Simulation summary

crystal  symmetry  method  remark  result
Ta₂PbBa₃O₉  P3̄m1  DFT (r2SCAN)  -  hole effective mass (harmonic mean over directions) 0.551 m_e
InTlNa₂I₄  P2/m  DFT (PBEsol)  -  hole effective mass (harmonic mean over directions) 0.658 m_e; Voigt–Reuss–Hill shear modulus 7.33 GPa; Hill Young's modulus E_H 19.29 GPa; ν (Hill average) 0.315; polycrystalline longitudinal elastic wave velocity v_l 2.346 km s⁻¹
InNaRb₂I₄  P2/m  DFT (r2SCAN)  doubtful  hole effective mass (harmonic mean over directions) 1.126 m_e
Be₂Si₂P₃As  C2  DFT (PBEsol)  -  hole effective mass (harmonic mean over directions) 0.285 m_e; Voigt–Reuss–Hill shear modulus 67.34 GPa; Hill Young's modulus E_H 163.1 GPa; ν (Hill average) 0.211; polycrystalline longitudinal elastic wave velocity v_l 7.889 km s⁻¹
Ag2CdSiS2Se2  Fmm2  DFT (r2SCAN)  -  hole effective mass (harmonic mean over directions) 0.718 m_e
KNaLi2Be4P4  C2/m  DFT (r2SCAN)  doubtful  hole effective mass (harmonic mean over directions) 0.434 m_e
TaLiNa₂SSe₃  Cm  DFT (r2SCAN)  doubtful  hole effective mass (harmonic mean over directions) 3.331 m_e
MgPb₂SSe₂  Imm2  DFT (PBEsol)  -  hole effective mass (harmonic mean over directions) 0.210 m_e; Voigt–Reuss–Hill shear modulus 27.01 GPa; Hill Young's modulus E_H 70.15 GPa; ν (Hill average) 0.298; polycrystalline longitudinal elastic wave velocity v_l 3.665 km s⁻¹
SrGe4O9  C2  r2SCAN+rVV10  doubtful  hole effective mass (harmonic mean over directions) 3.401 m_e
SnBaNa₂Br₆  R3  vdW-DF  -  hole effective mass (harmonic mean over directions) 2.761 m_e
Ag₃LiNa₂C₆  R32  DFT (PBEsol)  -  hole effective mass (harmonic mean over directions) 1.585 m_e; Voigt–Reuss–Hill shear modulus 15.06 GPa; Hill Young's modulus E_H 39.20 GPa; maximum zone-centre phonon frequency ω_max of the modelled cell 1977 cm-1; LiAgC₂–NaAgC₂ mixing energy (P6̄m2 endmembers as reference) 3.433 meV per atom; ν (Hill average) 0.301
TiInAlZnO₆  R3  DFT (r2SCAN)  -  hole effective mass (harmonic mean over directions) 1.729 m_e; maximum zone-centre phonon frequency ω_max of the modelled cell 697.6 cm-1; ZnIn₂TiO₆–ZnAl₂TiO₆ mixing energy (R3 endmembers as reference) 28.89 meV per atom
Al₂La₂TeSe₃  Pm  vdW-DF2  -  hole effective mass (harmonic mean over directions) 0.443 m_e
AcLaTl2SeS3  Pm  DFT (r2SCAN)  -  hole effective mass (harmonic mean over directions) 0.425 m_e; maximum zone-centre phonon frequency ω_max of the modelled cell 238.0 cm-1; AcLaTl₂Se₄–AcLaTl₂S₄ mixing energy (P2/m endmembers as reference) -1.092 meV per atom
Cu2Au2SnPbO4  C2  DFT (r2SCAN)  -  hole effective mass (harmonic mean over directions) 0.957 m_e; Voigt–Reuss–Hill shear modulus 19.15 GPa; Hill Young's modulus E_H 52.27 GPa; ν (Hill average) 0.364; polycrystalline longitudinal elastic wave velocity v_l 3.074 km s⁻¹
Mo₂YLa₅O₁₂  P1  hybrid DFT (HSE06)  not the ground state; doubtful  hole effective mass (harmonic mean over directions) 3.522 m_e
Sn₂HfGeO₈  Cmm2  DFT (PBEsol)  -  hole effective mass (harmonic mean over directions) 1.603 m_e; Voigt–Reuss–Hill shear modulus 100.3 GPa; Hill Young's modulus E_H 259.2 GPa; ν (Hill average) 0.291; polycrystalline longitudinal elastic wave velocity v_l 6.795 km s⁻¹
Pt₂Sn₂S₆TeSe  Cm  r2SCAN+D3(BJ)  -  hole effective mass (harmonic mean over directions) 0.672 m_e; maximum zone-centre phonon frequency ω_max of the modelled cell 336.4 cm-1; SnPtS₃Se–SnPtS₃Te mixing energy (Pm endmembers as reference) 1.347 meV per atom
BiNbO₄ (bismuth orthoniobate)  I4₁/a  DFT (PBEsol)  -  hole effective mass (harmonic mean over directions) 1.258 m_e
Mg₃AsBr₃  Pm  DFT (PBEsol)  -  hole effective mass (harmonic mean over directions) 0.490 m_e; Voigt–Reuss–Hill shear modulus 6.64 GPa; Hill Young's modulus E_H 17.27 GPa; ν (Hill average) 0.301; polycrystalline longitudinal elastic wave velocity v_l 2.797 km s⁻¹
Ge₄TeSeS₄  P1  DFT (PBEsol)  -  hole effective mass (harmonic mean over directions) 0.915 m_e; Voigt–Reuss–Hill shear modulus 4.76 GPa; Hill Young's modulus E_H 12.21 GPa; maximum zone-centre phonon frequency ω_max of the modelled cell 401.2 cm-1; ν (Hill average) 0.283; polycrystalline longitudinal elastic wave velocity v_l 2.208 km s⁻¹
HgCd₂BeSe₄  Pmm2  DFT (PBEsol)  doubtful  hole effective mass (harmonic mean over directions) 0.154 m_e
SrMgS2O8  R-3  HISS  doubtful  hole effective mass (harmonic mean over directions) 3.100 m_e
BiHgOS  C2  TASK  -  hole effective mass (harmonic mean over directions) 1.070 m_e